Q: What does HSE06+BSE give for rhombohedral CsInO<sub>2</sub> [R3m, rhombohedral]?
A: The real part of the complex refractive index at 589 nm with excitonic effects is 2.191.

Q: What does HSE06+BSE give for cubic SrBrCl [F-43m, cubic]?
A: The real part of the complex refractive index at 589 nm with excitonic effects is 1.927.

Task: estimate the HSE06+BSE result for monoclinic Zn<sub>2</sub>HfO<sub>4</sub> [C2/m, monoclinic].
Answer: real part of the complex refractive index at 589 nm with excitonic effects 2.049

Q: What does HSE06+BSE give for SnSi3O8 [Pmmm]?
A: The real part of the complex refractive index at 589 nm with excitonic effects is 1.895.

Task: estimate the HSE06+BSE result for Ge2N2O [Cc].
Answer: real part of the complex refractive index at 589 nm with excitonic effects 2.112
When Ge2N2O (phase not stated) is measured, the refractive index is 1.8 (film, GeO2 layer nitrided by long ammonia anneal).

Q: What does HSE06+BSE give for monoclinic La<sub>2</sub>Hf<sub>2</sub>O<sub>7</sub> [C2/m, monoclinic]?
A: The real part of the complex refractive index at 589 nm with excitonic effects is 1.956.

Task: estimate the HSE06+BSE result for rhombohedral Sr<sub>3</sub>LaY<sub>3</sub>O<sub>9</sub> [R3, rhombohedral].
Answer: real part of the complex refractive index at 589 nm with excitonic effects 2.020

Q: What does G0W0+BSE give for Al2TeSe4 [I4/m] (-3% uniaxial strain along [110], other dimensions held)?
A: The real part of the complex refractive index at 589 nm with excitonic effects is 3.144.

Task: estimate the G0W0+BSE result for tetragonal ordered Ga<sub>0.5</sub>Al<sub>0.5</sub>N [P-4m2, tetragonal] ((001) biaxial strain, ε = +0.8%).
Answer: real part of the complex refractive index at 589 nm with excitonic effects 2.309

Task: estimate the HSE06+BSE result for 10H-SiC [P3m1, trigonal] ((10-10) biaxial strain, ε = -0.5%).
Answer: real part of the complex refractive index at 589 nm with excitonic effects 2.638
In experiments on unstrained SiC (4H, P63mc), the refractive index is 2.712.

Q: What does HSE06+BSE give for rock-salt BaO [Fm-3m]?
A: The real part of the complex refractive index at 589 nm with excitonic effects is 2.159.
Experiment gives it a refractive index of 1.98 (at 589 nm, made by fusion).

Task: estimate the G0W0+BSE result for trigonal NaInSnF<sub>6</sub> [P312, trigonal].
Answer: real part of the complex refractive index at 589 nm with excitonic effects 1.570